Calculated properties

Task: estimate the r2SCAN result for monoclinic Pd8Au2Sn [#12].
Answer: stiffness coefficient c46 -2.2 GPa

Task: estimate the r2SCAN result for hexagonal ErRhIn [#189].
Answer: stiffness coefficient c11 151 GPa, stiffness coefficient c12 100 GPa, stiffness coefficient c13 93.9 GPa, stiffness coefficient c33 127 GPa and stiffness coefficient c44 46.9 GPa